Calculated properties

gallium monophosphide in F-43m, no. 216, Ga vacancy in the core of the Ga-core 90° Lomer dislocation, Burgers vector 1/2⟨110⟩, line along ⟨110⟩, glide plane (001), core structure: 5/7 ring, one defect per 15.4 Å of line
functional: HSE06 on r2SCAN geometries
remark: not checked against measurements; the crystal between the cell's cores is strongly sheared; a neighbour fills the vacancy at the core or in the bulk
most stable charge state (at the core, Fermi level at mid-gap): 1 e
most stable charge state (in the bulk, Fermi level at mid-gap): -2 e
transition level above the bulk valence band (+3/+1, in the bulk): 0.37 eV
transition level above the bulk valence band (+1/-2, in the bulk): 1.01 eV
transition level above the bulk valence band (-2/-3, in the bulk): 1.12 eV